First-principles data

[r2SCAN] Sn3BN5 (P21/m): E_f = -0.04 eV per atom
[r2SCAN] (103)-oriented LiTaNb₂N₄ surface (Pnn2, No. 34): surface energy = 2.42 J/m2
[r²SCANh] PbHg₂O₂ (R3̄m, No. 166): E_f = -0.55 eV per atom
[r2SCAN] Na2SrSi4 (I-42m): mass per unit volume = 2.28 g/cm³, energy relative to competing phases = 135 meV/atom, cohesive energy = 3.32 eV per atom
[diffusion Monte Carlo on cohesion (with LDA's fixed nodes, against r²SCAN+rVV10)] Rb₃Sb₂I₆Br₃ (P3̄m1, No. 164): cohesive energy correction ΔE_coh from diffusion quantum Monte Carlo = -0.12 eV per atom
[r²SCAN+rVV10] Ca₄HfSi₄O₁₄·5H₂O (P1, No. 1): mass per unit volume = 3.35 g/cm³, energy relative to competing phases = 39 meV/atom, cohesive energy = 5.40 eV per atom
[r²SCAN+rVV10] AgSb₃Te₂ (P3̄m1, No. 164): bulk modulus B0 = 61 GPa
[r2SCAN] Na9Li4Fe3Zr4Ti4O27 (P321): E_f = -2.65 eV per atom
[r²SCAN+rVV10] HfCo2Bi (P3): mass per unit volume = 12.26 g/cm³, energy relative to competing phases = 40 meV/atom, cohesive energy = 5.02 eV per atom
[r²SCAN+U] Na₁₄Cu₂Os₇Ta₉O₄₈ (R3̄, No. 148): mass per unit volume = 7.62 g/cm³, energy relative to competing phases = 29 meV/atom, N(EF) = 0.03 per eV per atom
[r2SCAN] Ba₈CeSnIr₄O₂₄ (R3̄m, No. 166): E(lowest collinear) − E(spin spiral) = 1.0 meV per magnetic atom, twist rate of the spin spiral = 241 ° per nm, modulation period of the spiral spin structure = 15 Å, departure from collinearity between the closest mutually rotated neighbouring moments in the spiral = 70 °
[r²SCAN+rVV10] Al2O2(CO3) (P21/c): E_f = -2.59 eV per atom